We ran r²SCAN on a •Si≡O_3 centre near the Si(001)/SiO2 interface (model 3) (depth in a-SiO2 = 3.6 Å, relative to interface 2) (remark: one site in one model; one charge is only metastable; a lower electronic state wasn't relaxed; the same calculation in HSE06 missed its lab check) and found that its trap energy ET − EV for the 0/-1 transition, referenced to the Si valence band is 1.46 eV.
We ran HISS on a Si dangling bond (backed by three Si) near the interface of Al2O3 on Si(001) (0.6 Å into the Si from interface 2, the lower (001) face of Si against Al2O3) (remark: one site in one model; the same calculation in HSE06 failed its lab check) and found that its trap energy ET − EV for the +1/0 transition, referenced to the Si valence band is 0.13 eV and its trap energy ET − EV for the 0/-1 transition, referenced to the Si valence band is 1.11 eV.
When interstitial hydrogen near the interface between Si3N4 and Si(001) (interface 1, 1.0 Å deep in Si, 1 bonded N neighbours when charged +1, 1 bonded Si when charged -1) is calculated with r²SCAN (remark: one site in one model; a metastable level in HSE06; the same calculation in HSE06 missed its lab check), the trap energy ET − EV for the 0/-1 transition, referenced to the Si valence band is 0.24 eV.
When N vacancy close to the Si(001)/Si2N2O interface (distance to interface 2 = 0.7 Å, in a-Si2N2O, Si coordination number 3) is calculated with r²SCAN (remark: one site in one model; one charge is only metastable; the defect moves or rebonds away from this site; the same calculation in HSE06 missed its lab check), the trap energy ET − EV for the +1/0 transition, referenced to the Si valence band is 0.92 eV, the trap energy ET − EV for the +1/-1 transition, referenced to the Si valence band is 0.85 eV and the trap energy ET − EV for the 0/-1 transition, referenced to the Si valence band is 0.78 eV.
When H interstitial near the interfaces of HfO2 on SiO2 on Si(001) (6.5 Å deep in the Si from interface 1, upper Si(001) surface facing SiO2, bonds to 2 Si at charge +1 vs. 1 Si at charge -1) is calculated with HISS (remark: one site in one model; its depth differs with its charge; the same calculation in HSE06 missed its lab check), the trap energy ET − EV for the +1/-1 transition, referenced to the Si valence band is 1.06 eV.
We ran TASK on interstitial hydrogen near the interface between Si4O5N2 and Si(001) (1.3 Å into Si from interface 1, 1 Si bonds at q = +1, 1 Si bonds at q = -1) (remark: one site in one model; includes a wider rearrangement of the stack; not converged with the cell's size; its depth differs with its charge; the same calculation in HSE06 missed its lab check) and found that its trap energy ET − EV for the +1/-1 transition, referenced to the Si valence band is 0.15 eV.
When V_O near the interfaces of a Hf0.5Zr0.5O2/SiO2 bilayer on Si(001) (2.8 Å into the amorphous Hf0.5Zr0.5O2 from interface 3, the second interface of SiO2 with Hf0.5Zr0.5O2, at a site bonded to 1 Hf + 3 Zr) is calculated with HSE06 (remark: one site in one model; a metastable level; the defect moves or rebonds away from this site; a lower structure may be missing; this method missed its lab check), the trap energy ET − EV for the +2/+1 transition, referenced to the Si valence band is 1.09 eV, the CTL (+2/+1) depth below the Si CBM is 0.04 eV, the (+2/+1) charge transition level above the a-Hf0.5Zr0.5O2 VBM is 4.33 eV, the (+2/+1) charge transition level below the CBM of amorphous Hf0.5Zr0.5O2 is 0.97 eV, the (+2/+1) charge transition level above the a-SiO2 VBM is 4.95 eV and the (+2/+1) charge transition level below the CBM of amorphous SiO2 is 2.53 eV.
We ran TASK on interstitial hydrogen near the interface between HfO2 and Si(001) (3.7 Å deep in the Si from interface 1, upper Si(001) surface facing HfO2, bonds to 2 Si at charge +1 vs. 1 Si at charge -1) (remark: one site in one model; its depth differs with its charge; the same calculation in HSE06 missed its lab check) and found that its trap energy ET − EV for the +1/-1 transition, referenced to the Si valence band is 0.68 eV.